rev-vdW-DF2 run on BiAsO4 (I41/a) finished: calculated band gap = 2.78 eV
HISS run on La₃As₂S (Immm) finished: calculated band gap = 0.00 eV
HSE06+D3 run on Hf₂S₃Se (Pm), -0.75% biaxial strain in the (100) plane finished: calculated band gap = 1.43 eV
DD-RSH-CAM run on CdZnI₄ (P222₁), on the lattice of ZnCdAt4 finished: calculated band gap = 4.69 eV